When the reaction O-Fe(iPr-amd)* + NH3 → O-Fe(NH2)* + HiPr-amd (co-reactant's ligand exchange; following O-H* + Fe(iPr-amd)2 → O-Fe(iPr-amd)* + HiPr-amd; the grafted Fe is bonded to one O and one OH of the surface; iPr-amd = N,N'-diisopropylacetamidinato) on hydroxylated α-cristobalite SiO$_2$(101) with 4.9 single silanols per nm² (periodic surface cell, 1.63 nm²) is calculated with transition-state theory on r2SCAN+rVV10 (remark: this method missed its lab check on barriers; the products lie above the transition state), the log10 of the rate constant of crossing the barrier in s⁻¹ (from the adsorbed state, 400 °C) is 6.9.

We ran RPBE on intergranular diffusion of Ag along the Σ5 (210)[001] symmetrical tilt boundary in fcc Ir (remark: the same calculation in r2SCAN missed its lab check) and found that its energy of the substitutional Ag above the most stable state of Ag there is 0.00 eV, its energy of the pair of substitutional Ag and a vacancy on Ir sites above the most stable state of Ag there is 0.99 eV and its energy of the Ag interstitial or interstitialcy above the most stable state of Ag there is 1.64 eV.

We ran harmonic transition-state theory on rev-vdW-DF2 on the surface reaction CH$_2$OH(a) → HCHO(a) + H(a) on the N termination of ε-TaN(10$\bar{1}$1) (remark: this method missed its lab check on barriers) and found that its log10 of the forward rate constant in s⁻¹ (200 °C) is 9.9, its log10 of the forward rate constant in s⁻¹ (300 °C) is 10.4, its log10 of the forward rate constant in s⁻¹ (400 °C) is 10.7 and its log10 of the backward rate constant in s⁻¹ (300 °C, per site at unit coverages) is -6.1.

We ran GGA-PBEsol on Sn_4 cluster on the clean RuAl(110) surface (lowest-energy 3D or upright configuration) and found that its shortest Sn-Sn distance within the cluster is 2.91 Å, its shortest distance to a surface Ru atom is 2.53 Å, its net Bader charge on the cluster is 0.49 e, its net Hirshfeld spin moment on the cluster is 0.0 μB and its adhesion energy against the free cluster frozen in this shape (positive if bound) is 9.07 eV.

When a free-standing (100) film of 6 cation layers cut from body-centred tetragonal (P42/mnm) AlN (indexed on a 5.3 × 5.3 × 3.1 Å cell, 2×1 cell, with 2 HF taken up on each face per 33 Å² cell) is calculated with one-shot HSE06 on r2SCAN+rVV10 orbitals and geometries (remark: this method missed its lab check; sensitive to the arrangement of H; the k-mesh can miss a band edge), the ionisation energy (from the bulk band edge, mean of both faces) is 9.10 eV.

When the band of the wag of AsH2 bonded to Si (one mode per cell) at the reacting site after the step AsH3(g) → AsH2* + H* (at two bonded surface atoms (bare Si and bare Si)) on otherwise H-covered Si(110) (1.3 nm² cell) is calculated with r2SCAN+rVV10 (remark: not checked against measurements; the product may have lower forms), the infrared intensity (per cell, field normal to the surface) is 3.3 km/mol.

We ran r2SCAN+rVV10 on zinc blende AlN with Li on 12.5% of the cation sites and P on 12.5% of the cation sites (stress-free, one quasi-random Al36Li6P6N48 cell) and found that its effective coordination number of N is 3.5 and its mean bond length of N is 1.833 Å.

When an O atom (bonded to 1 Al at 1.77 Å, 1 Hf at 2.10 Å and 1 Zr at 2.10 Å; 4.8 Å from the defect's centre; 0.1 Å into the orthorhombic Hf0.5Zr0.5O2 from the interface) at interstitial O (charge -2; 3.4 Å into the amorphous Al2O3 from the interface) in a stack of o-Hf$_{0.5}$Zr$_{0.5}$O$_2$(100)/a-Al$_2$O$_3$ heterostructure is calculated with r2SCAN ΔSCF on HSE06 geometries (remark: atoms' shifts narrowly missed their lab check; one small model of the interface; the alloy is an ordered stand-in; includes a wider rearrangement of the stack; a lower structure may be missing), the core-level O 1s binding-energy shift (relative to the mean line inside the orthorhombic Hf0.5Zr0.5O2 without the defect) is -0.30 eV.

We ran HSE06 ΔSCF on r2SCAN+rVV10 geometries on a Cl atom (in Cl5W; bonded to W, and to Hf of the surface) of reacted WCl6 (split into Cl5W (on Hf and O) and Cl (on Hf)) on amorphous HfO2 with 6.7 OH per nm² (coverage 0.84 per nm²) (remark: its lab check passed, but had no case like this; one small patch, and a learned potential made the glass; other products may be lower) and found that its core-level Cl 2p3/2 binding energy (from the vacuum level of the adsorbate-free surface, calibrated to one measured line) is 203.93 eV.

We ran DD-PBE0 on HSE06 geometries on Cl on O's site next to Li on Ga's site in beta-Ga2O3 in C2/m (charge 0, spin 1/2, on the Ga site with 4 O at a mean 1.84 Å and the O site with 3 Ga at a mean 1.91 Å, about C1 symmetry, nucleus: Li with 3 O at 1.78 to 1.88 Å and 1 Cl at 2.27 Å, part of the defect, 1.88 Å from the atom with the most spin) (remark: the sign means little, as η is near 1) and found that its quadrupole coupling eQVzz/h of ⁷Li is -0.31 MHz.

When a C atom (in C9H17N2O3Zr; bonded to H, 2 C and Zr; one of 5 alike) of the adsorbed product of the step O-Zr(C5H5)(NMe2)2* + O3 → O-Zr(C5H5)(NMe2)(NMeCH2-OOOH)* (earlier: ZrCp(NMe2)3 binds at O-H and loses NMe2 as HNMe2) on hydroxylated monoclinic ZrO$_2$($\bar{1}$11) surface (4.5 bridging OH/nm²) (adsorption density 0.75 nm⁻²) is calculated with PBEsol ΔSCF on r2SCAN+rVV10 geometries (remark: not checked against measurements; the product may have lower forms), the core-level C 1s binding-energy shift (relative to C bonded to H, 2 C and Zr in gaseous ZrCp(NMe2)3) is -0.66 eV.

When an In atom (bonded to 5 O and 1 H; to 6 O without the defect; 2.26 Å from the defect) at an O vacancy with one H 2.1 Å away (charge -1; as H on metal; the missing O was bonded to 2 Ga and 1 Zn; the metals nearest to the vacant site are Ga at 1.6 Å, Zn at 1.9 Å, Ga at 1.9 Å, Ga at 2.7 Å and Zn at 3.4 Å) in amorphous In-Ga-Zn-O (In:Ga:Zn = 2:1:1) is calculated with r²SCAN (remark: such values missed their lab check, which had only other elements; a learned potential made the glass; it may ionize in a larger cell; metals trap two of the electrons, and in HSE06 such forms are almost never as stable as charge +1), the quadrupole coupling C_Q of ¹¹⁵In is 240 MHz and the field-gradient asymmetry η is 0.66.

When gaseous In(NMe2) (name: (dimethylamido)indium) is calculated with binary-encounter-Bethe (BEB) theory on G0W0 levels//ωB97X-D3(BJ) (remark: not checked against measurements), the electron energy at the peak of the ionization cross section is 72 eV.

We ran RPBE + harmonic transition-state theory on rescaled rev-vdW-DF2 geometries and vibrations on oxygen diffusion from below toward the Cu(111) surface (subsurface (up to 2.15 Å deep) → surface, most stable site of each, for the weakest-bound O at 5.9 atoms/nm² (3/cell), others still adsorbed) (remark: not checked against measurements; a host atom moved far off its site; rough, as the saddle is mainly a motion of other atoms; the saddle leads to a state with another adatom moved) and found that its log10 of the rate constant in s⁻¹ (200 °C) is 9.3, its log10 of the rate constant in s⁻¹ (300 °C) is 9.9 and its log10 of the rate constant in s⁻¹ (400 °C) is 10.4.

We ran HSE06 on r2SCAN geometries on an O atom (bonded to 1 In and 3 Zn; 2.61 Å from the defect) at interstitial H (charge +1; as a hydroxyl; nearest metals Zn at 2.4 Å, Zn at 2.5 Å, In at 2.7 Å, In at 2.7 Å and Zn at 3.0 Å) in indium zinc oxide (amorphous, 1 In per 2 Zn) (remark: such values missed their lab check; a learned potential made the glass) and found that its quadrupole coupling C_Q of ¹⁷O is 3.46 MHz.

When a van der Waals heterostructure of monolayer SnSe$_2$ on polar monolayer Ga$_2$Se$_3$ (α-In$_2$Se$_3$ structure) (1×1/1×1 interface, polar sheet strained to commensurability, its P toward SnSe$_2$, contact on its CN = 4 side) is calculated with rev-vdW-DF2 (remark: not checked against measurements; rough, as the gap is nearly or fully closed), the calculated band gap is 0.01 eV.

When gas-phase abstraction from MoO$_2$F$_2$ by SiCl$_3$ to form MoO$_2$F and SiCl$_3$F is calculated with PW6B95-D3(BJ)//ωB97X-D3(BJ) (remark: the same calculation in ωB97M-V missed its lab check on activation energies), the activation enthalpy at 298 K (from separated reactants, doublet path) is -1.5 kJ/mol.

We ran TASK on the nitrogen vacancy with an added fluorine atom near the interface of Al$_2$O$_3$ deposited on Al$_{0.25}$Ga$_{0.75}$N(0001) (in the Al$_{0.25}$Ga$_{0.75}$N, 4.0 Å away from interface 1 with Al$_2$O$_3$, gallium face (0001)) (remark: one site in one model; the same calculation in HSE06 missed its lab check) and found that its transition level above valence band of Al0.25Ga0.75N (+2/0) is 2.25 eV.

We ran HSE06 on r2SCAN geometries on a Ga atom (bonded to 5 O; 4.00 Å from the defect) at interstitial H (charge +1; as a hydroxyl; nearest metals Ga at 2.4 Å, Ga at 2.4 Å, Ga at 2.8 Å, Ga at 3.0 Å and Ga at 3.1 Å) in gallium zinc oxide (amorphous, 5 Ga per 1 Zn) (remark: such values missed their lab check; a learned potential made the glass) and found that its quadrupole coupling C_Q of ⁷¹Ga is 6.2 MHz.

When W on Ga's site with added H near the interface of amorphous Al2O3 on β-Ga2O3(-201) (0.3 Å into the β-Ga2O3 from interface 1) is calculated with TASK (remark: one site in one model; a metastable level in HSE06; the passivant doesn't stay bonded at the defect; not checked against measurements), the transition level above valence band of β-Ga2O3 (+3/+2) is 2.84 eV and the transition level above valence band of β-Ga2O3 (+2/+1) is 2.08 eV.

We ran PBEsol ΔSCF on r2SCAN+rVV10 geometries on a surface Al atom (bonded to 4 O; 2.4 Å below the adsorbate-free surface's top heavy atom) beside intact adsorbed BCl3 on clean surface of Al$_2$O$_3$ in the amorphous phase (adsorption density 0.90 nm⁻²) (remark: its lab check passed, but had no case like this; one small patch, and a learned potential made the glass; its calibration, in a metal, may not carry over; at best metastable, as a reacted form is lower; a bond of the surface opens) and found that its core-level Al 2p3/2 binding energy (from the vacuum level of the adsorbate-free surface, calibrated to one measured line) is 79.98 eV.

We ran RPBE on Si diffusion along the Σ5 (001) twist grain boundary in bcc Mo (remark: the same calculation in r2SCAN missed its lab check) and found that its segregation energy from its most stable site in bulk Mo (negative if bound) is -0.87 eV.

We ran r²SCAN on a C interstitial next to a C-on-Si antisite in 4H-SiC (lowest-energy configuration for each charge state) (remark: not checked against measurements) and found that its relaxation volume (charge +2, Fermi level at the valence band top) is 0.8 Å³, its relaxation volume (charge +2, Fermi level at the conduction band bottom) is 1.5 Å³, its slope of the formation energy with tensile biaxial strain in the (001) plane (charge +2, Fermi level at the valence band top) is -88 meV/%, its slope of the formation energy with tensile strain under uniaxial stress along [100] (charge +2, Fermi level at the valence band top, minimum over orientations) is -110 meV/% and its slope of the formation energy with tensile strain under uniaxial stress along [100] (charge +2, Fermi level at the valence band top, maximum over orientations) is 116 meV/%.

We ran ωB97M-V//r2SCAN+rVV10 on the reaction GaI* + F* + HI(g) → GaI2* + HF(g) at the added Ga atom (originally bonded to 6 F) on GaF3(01-12) with one added GaF3 unit (2.01 nm² cell) (remark: not checked against measurements) and found that its reaction energy of the ligand's uptake is -0.35 eV.

When the reaction Zr(NMe2)2* + F* + Ga(NMe2)3(g) → Zr(NMe2)3* + GaF(NMe2)2(g) at a top Zr atom (originally bonded to 6 F) on ZrF$_4$ in the amorphous phase (1.39 nm^2 surface supercell) is calculated with r2SCAN+rVV10 (remark: not checked against measurements; a state may be metastable; one site of one small amorphous model), the reaction energy of the ligand's uptake is 0.57 eV.

We ran rev-vdW-DF2 on a single GaSe-type AlS layer on a single HfS$_2$ layer in parallel orientation and AbC BccB registry (stacking listed bottom to top, anions in uppercase, layers strained to a common in-plane lattice constant) (remark: not checked against measurements) and found that its energy relative to AbC AbbA stacking is 14.51 meV per unit cell, its interlayer spacing between the facing atomic planes is 3.136 Å, its electrostatic potential step (vacuum above minus below) is 28.8 mV, its interlayer shear mode of rigid layers is 14.5 cm-1 and its interlayer breathing mode of rigid layers is 37.0 cm-1.

We ran ωB97X-D3(BJ) on the vapor-phase ligand metathesis of RhCl(PF3)2 with SiH(CH3)3 giving RhH(PF3)2 and SiCl(CH3)3 and found that its reaction entropy at 298 K and 1 bar is 4.0 J/(mol K) and its zero-point contribution to the reaction enthalpy is -3.1 kJ/mol.

We ran optB88-vdW on rev-vdW-DF2 geometries on an ordered monolayer of the thiol C11H25NS (R-SH → RS* + H*, R = 11-aminoundecyl, H* on a surface anion) on bare (001)-oriented monoclinic WO$_3$ surface (grafting density 3.69 molecules/nm², 2 per simulation cell) (remark: this kind of calculation missed its lab check; such changes were mostly too negative; protons moved, so the layer isn't quite the equation's product) and found that its change in work function on coating (the step in the vacuum level, with no band bending) is -2.44 eV.

When the reaction Zn(CH3)2(g) → ZnCH3* + CH3* (dissociative adsorption; ZnCH3 goes to the Sb atom and CH3 to the Ga atom) at two bonded surface atoms (bare Ga and bare Sb) on adsorbate-free GaSb(110) (periodic surface cell, 1.58 nm²) is calculated with rev-vdW-DF2//r2SCAN+rVV10 (remark: not checked against measurements), the adsorption energy before reaction (negative if bound) is -0.49 eV and the reaction energy (from the separated reactants to the product) is -0.93 eV.

When a Hf atom (in C6H18HfN3; bonded to 3 N, and to C of the surface) of the adsorbed product of the step C-H* + Hf(NMe2)4 → C-Hf(NMe2)3* + HNMe2 on fully H-terminated diamond(111), one H per top-layer C (adsorption density 1.14 nm⁻²) is calculated with r2SCAN on r2SCAN+rVV10 geometries (remark: the product may have lower forms), the Bader charge of Hf (ground state) is 2.27 e.

We ran ωB97M-V/SMD//B3LYP-D4 on the first transition state in the aqueous cleavage of the Si-O bond of Si(OH)2F-OSi(OH)3 (a cluster model of SiO2) by acid hydrolysis with H3O⁺ (6 further explicit waters, etchant at 1 mol/L, associative path; at this point: Si-O forms and H transfer) and found that its Si-O Wiberg bond order (bond to the leaving group) is 0.66, its intrinsic atomic orbital charge on the central Si is 1.93 e, its intrinsic atomic orbital charge on the leaving O is -1.02 e and its Si-O Wiberg bond order (forming bond) is 0.39.

We ran r²SCAN on amorphous indium magnesium zinc oxide (In:Mg:Zn = 3:1:2 in atomic ratio) with interstitial hydrogen (12 sites able to capture electrons sampled, E$_F$ − E$_{CBM}$ = 0) (remark: a learned potential made the glass; not checked against measurements) and found that its share of sites whose stable charge is +1 is 100 %.